First-principles data

TM gives Ba3Ag2Au2In2 intermetallic in Cm a density of states within about 0.4 eV of the Fermi level of 0.668 states/eV per atom.
HSE06 predicts that a tin substitutional on indium in Au3In3Sb (gold indium antimonide) in R-3 (1 in 12) has a density of states within about 0.4 eV of the Fermi level of 0.324 states/eV per atom.
r2SCAN gives a neutral calcium-site vacancy in CaLaCo4P4 (calcium lanthanum cobalt phosphide) in P4/mmm (40-atom cell) a density of states within about 0.4 eV of the Fermi level of 0.545 states/eV per atom, a spin polarisation near the Fermi level of 16.13 %, a net spin moment of the cell of 11.62 μB and a largest spin moment on one atom of 0.758 μB.
optB88-vdW gives a neutral hydrogen interstitial in HfTaTi2Se8 (hafnium tantalum titanium selenide) in Cm (36-atom cell) a density of states within about 0.4 eV of the Fermi level of 0.421 states/eV per atom.
LDA gives a neutral Si vacancy in NiSi2 in Fm-3m (24-atom cell) a density of states within about 0.4 eV of the Fermi level of 0.277 states/eV per atom.
HSE06 predicts that ScZr2Fe in P4mm has a density of states within about 0.4 eV of the Fermi level of 0.540 states/eV per atom.
HSE06 predicts that Pd7Ag5 intermetallic in Pmm2 has a density of states within about 0.4 eV of the Fermi level of 0.497 states/eV per atom.
r2SCAN+D3(BJ) predicts that a phosphorus substitutional on selenium (next to 2 Ta and 1 W) in TaWS3Se in P1 (1 in 4) has a density of states within about 0.4 eV of the Fermi level of 0.421 states/eV per atom.
r2SCAN predicts that a tin substitutional on yttrium in pyrochlore Y2Ru2O7 (1 in 8) has a density of states within about 0.4 eV of the Fermi level of 0.222 states/eV per atom, a spin polarisation near the Fermi level of -99.01 %, a net spin moment of the cell of 15 μB and a largest spin moment on one atom of 1.306 μB.
SG4 gives a neutral platinum-site vacancy (7-fold site) in Ca3Pt7Zn2 intermetallic in C2/m (36-atom cell) a density of states within about 0.4 eV of the Fermi level of 0.502 states/eV per atom.
LDA gives NbMoCr2C2 (niobium molybdenum chromium carbide) in P4mm a density of states within about 0.4 eV of the Fermi level of 0.662 states/eV per atom.
r2SCAN gives a neutral zirconium-site vacancy (next to 3 C) in Zr3InCN in P-3m1 (36-atom cell) a density of states within about 0.4 eV of the Fermi level of 0.417 states/eV per atom.
HSE03 gives a germanium substitutional on indium in Bi2Te3-type In2Te3 (1 in 14) a density of states within about 0.4 eV of the Fermi level of 0.283 states/eV per atom.
PBEsol gives Sc5Co2In4 intermetallic in Pbam a density of states within about 0.4 eV of the Fermi level of 0.666 states/eV per atom.
HISS gives a neutral Ge vacancy in Pt2Cu5Ge in Pbam (32-atom cell) a density of states within about 0.4 eV of the Fermi level of 0.216 states/eV per atom.
LAK gives a neutral magnesium-site vacancy (13-fold site) in Mg5Rh2Pt intermetallic in Pbam (32-atom cell) a density of states within about 0.4 eV of the Fermi level of 0.336 states/eV per atom.